First-principles data

crystal	symmetry	theory	result
tetragonal Ba4Pd2Pt	I-42d, tetragonal	DFT-r2SCAN	states at the Fermi level per eV per atom of its element (Ba 5d) 0.51; states at the Fermi level per eV per atom of its element (Pd 4d) 0.050; states at the Fermi level per eV per atom of its element (Pt 5d) 0.059
monoclinic Na2ZrTeSe2	C2/m, monoclinic	r²SCAN+rVV10 shifted to the HSE06 gap	theoretical onset above band gap 0.43 eV; onset of direct absorption at 10 per μm 2.26 eV; direct absorption at 589 nm 1.8 per μm; efficiency of an ideal solar cell 0.5 μm thick by direct absorption 16.1 %
Li2SrHfF8	I-4	DFT-r2SCAN	formation energy -3.85 eV/atom
orthorhombic LaTiF6	Immm, orthorhombic	DFT-HSE06	sizes of the largest moments within atomic spheres (Ti) 0.73 μB
rhombohedral Sc2Au4ZnSn	R-3m, rhombohedral	DFT-r2SCAN	resistivity times mean free path along worst axis 14.5 ×10⁻¹⁶ Ω m²
hexagonal Zn2In2O5	P63/mmc, hexagonal	DFT-r2SCAN	distance to the next valence band 0.00 eV
tetragonal Ca2Zn4Ga3Ge	P-4m2, tetragonal	DFT-r2SCAN	reflectance (450 nm) 54 %; reflectance (550 nm) 54 %; reflectance (633 nm) 55 %; reflectance (650 nm) 56 %
ethylene glycol (C2H6O2)	-	r²SCAN+rVV10 shifted to the HSE06 gap	refractive index at 589 nm (along a) 1.55; refractive index at 589 nm (along b) 1.55; refractive index at 589 nm (along c) 1.53
monoclinic LaY2ScTe4	P2/m, monoclinic	r²SCAN+rVV10	wavelength (dip in reflectance) 490 nm; reflectance (dip in reflectance) 10 %
monoclinic CuZn2AsO6	C2/c, monoclinic	DFT-r2SCAN	bulk over shear modulus 3.01; longitudinal sound speed 6.43 km/s; transverse sound speed 3.08 km/s; mean sound speed 3.47 km/s; Debye temperature 472 K; minimum lattice thermal conductivity 1.5 W/(m K)
hexagonal Mg4Pt2GaGe	P-6m2, hexagonal	DFT-r2SCAN	states at Fermi level with spin-orbit coupling 0.15 per eV per atom
orthorhombic V13Al3	Amm2, orthorhombic	DFT-r2SCAN	states at the Fermi level per eV per atom of its element (V 3d) 1.01; states at the Fermi level per eV per atom of its element (Al 3p) 0.22